DFT results

According to PET-OMat-S (machine-learned potential), MgRh4ZnGa2 in P4/mmm (P4/mmm order with 33% unlike pairs) has a ΔE relative to the P4/mmm ordered structure (100% unlike pairs) of 13.55 meV atom⁻¹.
At the r²SCAN+SOC level, MgTiRh4Zn2 in P4/mmm, #123 (P4/mmm-type order, 67% pairs of dissimilar atoms) (remark: doubtful: it includes the strain energy of another functional's geometry) shows a ΔE relative to the P4/mmm ordered structure (100% unlike pairs) of 2.871 meV atom⁻¹.
According to rev-vdW-DF2, HfTiIr4Zn2 in I-4m2, #119 (remark: doubtful: it includes the strain energy of another functional's geometry) has a ΔE relative to the P4/mmm ordered structure (100% unlike pairs) of 74.81 meV atom⁻¹.
According to MACE-MPA-0 (machine-learned potential), MgHfRh4Zn2 in P4/mmm, #123 (P4/mmm-type order, 33% pairs of dissimilar atoms) has a ΔE relative to the P4/mmm ordered structure (100% unlike pairs) of -4.344 meV atom⁻¹.
At the DFT-r2SCAN level, Nb2Co4AlGa in P4/mmm, #123 (P4/mmm-type order, 33% pairs of dissimilar atoms) (remark: doubtful: a missing or small moment may come from starting with too little spin, or none) shows a ΔE relative to the P4/mmm ordered structure (100% unlike pairs) of 224.3 meV atom⁻¹.
At the r²SCAN+rVV10 level, V2Mn4GeSi in P4/mmm (P4/mmm order with 67% unlike pairs) (remark: doubtful: it includes the strain energy of another functional's geometry) shows a ΔE relative to the P4/mmm ordered structure (100% unlike pairs) of 72.78 meV atom⁻¹.
According to DFT-r2SCAN, Sr4CuAuAs2 in I4mm, #107 has a ΔE relative to the P4/mmm ordered structure (100% unlike pairs) of 58.73 meV atom⁻¹.